Computed values

r²SCAN+rVV10 gives a surface O atom (bonded to 3 Al; accepting an H bond from O; 2.3 Å below the adsorbate-free surface's top heavy atom) beside intact adsorbed EtOH on hydroxylated α-Al2O3(0001), with 5.1 terminal OH and 5.1 bridging OH per nm² (coverage 0.73 per nm²) (remark: a bond of the surface opens) a shortest bond length O-Al of 1.77 Å, a longest bond length O-Al of 1.91 Å and a hydrogen-bond length from H to its acceptor (accepted from O) of 1.60 Å.